Computed values

Calculations on the tetragonal Cu-In-Sn compound CuInSn₂(110) surface (P4/mmm) (4.5 Å slab) with HSE06 (remark: doubtful) yield a near-Fermi-level density of states (DOS, window half-width ≈ 0.2 eV) of 0.481 states/eV per atom.
With PBEsol, we obtain for a (110) thin film of Fe-Ir-Zn compound FeIr₄Zn (film thickness ~8 Å) (remark: not the ground state) a near-Fermi-level density of states (DOS, window half-width ≈ 0.2 eV) of 1.190 states/eV per atom, a degree of spin polarisation around EF of -0.49 % and a largest atomic spin magnetic moment of 2.643 μ_B.
Calculations on tetragonal Ta-Co-Al compound TaCo₄Al₃ (I4/mmm) with BLYP yield a near-Fermi-level density of states (DOS, window half-width ≈ 0.2 eV) of 0.438 states/eV per atom, a degree of spin polarisation around EF of 32.40 % and a largest atomic spin magnetic moment of 0.485 μ_B.
With PBEsol, we obtain for the (110) surface of ZrTi2Ru3 (P4/mmm) (4.4 Å film) a near-Fermi-level density of states (DOS, window half-width ≈ 0.2 eV) of 0.816 states/eV per atom.